DFT results

* reaction SeO2F(g) + e⁻ → SeOF⁺(g) + O(g) + 2e⁻: r2SCAN-D4//ωB97X-D3(BJ) (remark: not checked against measurements) thermochemical threshold energy at 0 K 12.67 eV
* dissociative electron ionisation of an isolated CuCl(PH3) molecule into CuCl⁺, neutral PH3 and 2 outgoing electrons: ωB97M-V//ωB97X-D3(BJ) (remark: not checked against measurements) thermochemical threshold energy at 0 K 11.68 eV
* monoclinic HfO2 (P21/c), C on O's site next to Si on Hf's site, charge +4, at a 3-fold site of O, C1 symmetry, local vibrational mode: the 3rd highest of 3: DFT (r2SCAN) (remark: may lie within the host's longitudinal optical band) share of the mode's kinetic energy (on an O 1.26 Å from the defect's C) 0.26, share of the mode's kinetic energy (on an O 1.30 Å from the defect's C) 0.26, share of the mode's kinetic energy (on the defect's Si) 0.19, share of the mode's kinetic energy (on the defect's C) 0.15, share of the mode's kinetic energy (on an O 1.70 Å from the defect's Si) 0.07
* H-precovered 4H-SiC(0001) surface with bilayer steps, bare only where the reaction needs open sites, reaction SiHCl(g) → SiHCl* (addition to dangling bonds; the Si atom bridges the two sites) at an atom of a step's edge and a top atom bonded to it (bare C and bare Si), cell cross-section 2.62 nm² parallel to the surface: ωB97M-V//r2SCAN+rVV10 (remark: not checked against measurements) reaction energy (from the separated reactants to the product) -2.90 eV
* α-cristobalite SiO2(101) with 4.9 single silanols per nm², reaction O-WF5* + AlHMe2 → O-WHF4* + AlMe2F (ligand swap with a co-reactant; following O-H* + WF6 → O-WF5* + HF; the grafted W is bonded to one O of the surface), 1.63 nm² cell: r2SCAN+rVV10 W-H distance at the transition state (a bond that the reaction forms) 2.44 Å, Al-F distance at the transition state (a bond that the reaction forms) 2.64 Å, H-Al distance at the transition state (a bond that the reaction breaks) 1.68 Å, W-F distance at the transition state (a bond that the reaction breaks) 1.86 Å, lower bound on the transition state's imaginary frequency 160 cm-1
* underdense amorphous InGaZnO4 of density 5.24 g/cm³, Zn atom (neighbours O at 1.87, 1.91 and 1.93 Å; nearest metal Ga at 3.16 Å; 2.49 Å from the defect) at interstitial H (charge 0; as H on metal; nearest metals Zn at 1.7 Å, In at 2.2 Å, Zn at 2.5 Å, Ga at 2.8 Å and In at 3.1 Å): HSE06 on r2SCAN geometries (remark: a learned potential made the glass; the structure isn't a minimum in HSE06; the isotropic part lacks core polarization; this form is never the stable one in HSE06) isotropic ⁶⁷Zn hyperfine coupling -8.5 MHz, principal ⁶⁷Zn hyperfine value (smallest in size) -7.9 MHz, principal ⁶⁷Zn hyperfine value (middle in size) -8.6 MHz, principal ⁶⁷Zn hyperfine value (largest in size) -8.9 MHz
* α-GaN, C(Ga): DFT (r2SCAN) distance from the C atom to its nearest neighbour, N (charge +1) 1.56 Å, displacement of the C atom from the lattice site (charge +1) 0.01 Å
* gaseous ZnMePh: PBE0-D3(BJ) dipole moment 0.15 D, HOMO energy -7.14 eV, calculated HOMO-LUMO gap 6.49 eV, zero-point energy 329.9 kJ/mol, standard entropy at 298 K 375 J/(mol K), harmonic wavenumber of the strongest infrared band 681 cm-1
* tetragonal BaPtSn3 (I4mm, no. 107), r2SCAN-relaxed structure: PBEsol + Boltzmann transport with a constant relaxation time (remark: the same calculation in r2SCAN missed its lab check on Hall coefficients for a constant mean free path) ordinary weak-field Hall coefficient at 295 K (negative if electron-like) (field along a) 3.49 ×10⁻¹⁰ m³/C, ordinary weak-field Hall coefficient at 295 K (negative if electron-like) (field along c) 7.25 ×10⁻¹⁰ m³/C, ordinary weak-field Hall coefficient at 295 K (negative if electron-like) (averaged over directions) 4.75 ×10⁻¹⁰ m³/C
* monoclinic O2Zr (P21/c, no. 14), V(Zr), spin-polarized, total moment 0 μB at charge state -2 and 1 μB at charge state -3, not the lowest-energy structure but a metastable one at charge state -2: hybrid DFT (HSE06) (remark: one charge is never the lowest (negative U)) mass-weighted displacement ΔQ between the charge states (-2/-3) 5.42 amu^½ Å, largest displacement of an atom between the charge states (-2/-3) 0.94 Å
* SrSnO3 in the hexagonal 4H structure, P31c, cell relaxed at zero pressure: HSE06 on r2SCAN+rVV10 geometries (remark: not checked against measurements; the 4H hexagonal cell's phonons weren't tested) calculated band gap 3.93 eV
* gas-phase reaction Cu(hfac)2 + H2 → CuH(hfac) + Hhfac, hfac: hexafluoroacetylacetonato: ωB97M(2)//PBE0-D3(BJ) (remark: not checked against measurements) reaction enthalpy at 298 K 150.1 kJ/mol
* interstitial H near the interface of amorphous HfO2 on amorphous InGaZn4O7, 1.6 Å into the amorphous InGaZn4O7 from interface 2, bonded to 1 O at charge +1, bonded to 1 Hf + 2 Zn at charge -1: hybrid DFT (HSE06) (remark: one site in one model; its depth differs with its charge) net spin moment (charge state -1) 0.00 μB, length of the H atom's shortest bond, to Zn (charge state -1) 1.751 Å, intrinsic atomic orbital (IAO) charge of the H atom (charge state -1) -0.48 e
* the sublimation 1/2 Nb2I10(s) → NbI5(g), molecular crystal, space group P-1, 1 formula unit per primitive cell: PBE0-D4//rev-vdW-DF2 (remark: the same calculation in rev-vdW-DF2 missed its lab check on differences between like compounds) static sublimation energy (no vibrations) 148.1 kJ/mol, sublimation enthalpy at 298 K 143.2 kJ/mol
* oxygen vacancy (V_O) close to the interface between amorphous HfO2 and amorphous In2O3, 1.0 Å into the amorphous HfO2 from interface 1, total charge 0, reaction: the O vacancy + H2 → 2 H on its cations: RPBE (remark: one path at one site in one model; an end point may not be fully relaxed; may include a change elsewhere in the stack; more than one step, with one saddle converged; not checked against measurements) energy of the transition state relative to the neutral site alone and H2 in the gas 1.63 eV
* Si absorbed interstitially just beneath the Al3Sc(111) surface with Al/Sc termination, 1.1 silicon atoms per nm², in the most stable of the sites lying 2.15 to 4.3 Å under the surface: rev-vdW-DF2 (remark: a host atom moved far off its site; metastable, as a structure with a displaced host atom lies over 1 eV lower) largest displacement of a host atom 1.26 Å, strain energy of the host lattice 2.49 eV
* amorphous In-Ga-Zn-O (In:Ga:Zn = 3:1:2), O atom (bonded to 1 In, 1 Ga and 1 Zn; 3.81 Å from the defect) at interstitial H (charge -1; as H on metal; nearest metals Zn at 1.7 Å, In at 2.0 Å, Ga at 2.9 Å, Zn at 2.9 Å and Zn at 3.2 Å): HSE06 on r2SCAN geometries (remark: such values missed their lab check; a learned potential made the glass; usually not the lowest form at this charge) quadrupole coupling C_Q of ¹⁷O 4.75 MHz
* gas-phase dissociative electron attachment e⁻ + Si(allyl)Cl3 → SiCl3⁻ + allyl: PBE0-D3(BJ)//ωB97X-D3(BJ) (remark: not checked against measurements) thermochemical threshold energy at 0 K 0.32 eV
* cleavage of the TiCl2(NH3)–Cl bond in gas-phase TiCl3(NH3): CCSD(T)//ωB97X-D3(BJ) (remark: not checked against measurements; some of this molecule's thresholds have a large triples correction) bond dissociation energy at 0 K 4.58 eV
* process HfOI(g) + e⁻ → HfI(g) + O⁺(g) + 2e⁻: CCSD(T)//ωB97X-D3(BJ) (remark: not checked against measurements) thermochemical threshold energy at 0 K 21.11 eV
* aqueous cleavage of the Ti-N bond of Ti(OOH)(OH)2-NHTi(OH)3 (a cluster model of titanium nitride in peroxide) by HF2⁻, 3 additional explicit water molecules, 1 M etchant, pathway in which the metal first binds the incoming group: LC-ωPBE-D3(BJ)/SMD//B3LYP-D4 (remark: this method missed its lab check; the metal has fewer neighbors than in many solids, so may react far more easily than its film; the metal may hold too few waters; ωB97M-V's barriers on metals are below measured ones; forms with a further bridge, which can be much lower, were left out) Gibbs energy barrier at 25 °C (largest rise from the reactants or any minimum reached first) 30.2 kJ/mol, log10 of the Eyring rate per bond in s⁻¹ (25 °C, 1 mol/L of etchant) 7.5
* Ta(NMe2)5 adsorbed on bare Ru(0001), 0.99 intact molecules per nm²: r2SCAN+rVV10 (remark: at best metastable, as a reacted form is lower in r2SCAN+rVV10) deformation energy of the surface 0.46 eV, deformation energy of the adsorbate 4.40 eV, interaction energy of the deformed adsorbate and surface -7.15 eV, nonlocal dispersion term of the adsorption energy -1.81 eV
* clean (001) surface of germanium with 2×1 periodicity, reaction Ge2H6(g) → Ge2H5* + H* (dissociative adsorption) at the two atoms of one dimer (bare Ge and bare Ge), cell cross-section 2.56 nm² parallel to the surface: RPBE//r2SCAN+rVV10 (remark: not checked against measurements) adsorption energy before reaction (negative if bound) 0.20 eV, reaction energy (from the separated reactants to the product) -0.89 eV
* polar orthorhombic (Pca21) ZrO2 with Sc on 6.25% of the cation sites and compensating vacancies on 1.56% of the O sites, (111) film at 0% biaxial strain, one quasi-random Zr30Sc2O63 cell: DFT (LDA) (remark: not checked against measurements) calculated band gap (counting any defect levels) 3.37 eV
* silylation channel of the gas-phase BCl3 + Si2H6 reaction leading to BCl2SiH3 + SiH3Cl: r2SCAN-D4//ωB97X-D3(BJ) (remark: not checked against measurements) reaction enthalpy at 298 K 7.9 kJ/mol
* In in place of one Al atom 2.4 Å below the Al(111) surface: RPBE on rescaled rev-vdW-DF2 geometries (remark: the same calculation in rev-vdW-DF2 missed its lab check on pure metals) substitution energy (In taken from gaseous InH3 minus 3/2 H2, Al returned to solid Al) -0.95 eV, segregation energy (from the like site 4.7 Å deep, negative if this site is favored) -0.04 eV
* S substituting for Al at the metastable form of the Σ5 (310)[001] symmetric tilt grain boundary in θ-CuAl2, one solute atom per 0.91 nm²: DFT-PBEsol (remark: not checked against measurements) Rice-Wang change in the work of separation per solute atom (negative if embrittling) (solute at its most stable site on either fracture surface) -0.45 eV
* bare (010) surface of α-MoO3, ligand transfer O* + BBr3 → O-BBr2* + Br*, which hands Br to a top Mo atom (originally bonded to 6 O), simulation cell with a 1.29 nm² cross-section parallel to the surface: r2SCAN+rVV10 (remark: the slab may be too thin) Bader charge of the reacting Mo atom at the transition state 2.80 e, Bader charge of the reacting O atom at the transition state -1.18 e, Bader charge of the reacting B atom at the transition state 1.82 e, Bader charge of the reacting Br atom at the transition state -0.45 e
* gas-phase reaction Sn(NiPr2)4 → Sn(NHiPr)(NiPr2)3 + propene: r2SCAN-D4//PBE0-D3(BJ) (remark: not checked against measurements) reaction enthalpy at 298 K 24.0 kJ/mol
* reaction H2* → 2 H* on Mo(110) precovered with 1.1 PhEt per nm², 1.75 nm² cell, PhEt: ethylbenzene: rev-vdW-DF2 H-H distance in the transition state (breaking bond) 1.08 Å, magnitude of the transition state's imaginary frequency (rigid slab) 829 cm-1, net Bader charge on the adsorbate in the transition state -0.35 e, zero-point correction to the forward barrier -0.09 eV
* Mo(CH3C(CH2)(CH3)N)((CH3)3CN)(N(CH3)2)2 adsorbed on Si-terminated Mo3Si(110): rev-vdW-DF2 shortest bond from adsorbate Mo to surface Mo 2.63 Å, shortest bond from adsorbate Mo to surface Si 2.71 Å, shortest bond from adsorbate C to surface Si 1.92 Å, shortest bond from adsorbate N to surface Mo 2.04 Å, shortest bond from adsorbate N to surface Si 1.77 Å, longest C-C bond length within the adsorbate 1.54 Å
* an extra Rh atom in amorphous HfSiO4, charge +1, Fermi level at mid-gap, mean over cells' lowest sites: DD-PBE0 on r2SCAN geometries (remark: not checked against measurements; a learned potential made the glass) solution energy (against a free Rh atom) -2.90 eV